Q: What does DFT-r2SCAN give for anatase hafnia [I4_1/amd] (remark: doubtful: it includes the strain energy of another functional's geometry)?
A: The formation energy from the elements is -3.89 eV per atom.
In the lab, HfO2 (phase not stated) shows a formation enthalpy of -271 kcal/mol (298 K).

Q: What does DFT (LDA) give for B2 ruthenium monosilicide (remark: doubtful: it includes the strain energy of another functional's geometry)?
A: The formation energy from the elements is -0.68 eV per atom.
As measured, RuSi (phase not stated) has a formation enthalpy of -67 kJ/mol (298 K).

Task: estimate the PBE+D3(BJ) result for FeVS2Te2 [Cm].
Answer: formation energy from the elements -0.46 eV per atom

Task: estimate the DFT-PBE result for zinc metastannate [C2/m].
Answer: formation energy from the elements -1.54 eV per atom